Computed values

Crystal	Space group	Case	Method	Elastic strain energy [meV per atom]	Direction-averaged in-plane stress σ_ip (positive for tension) [GPa]
La₂SSe₂	P6̄m2, no. 187	(101̄0) plane strained biaxially by -0.5%	DFT-PBE	0.382	-0.322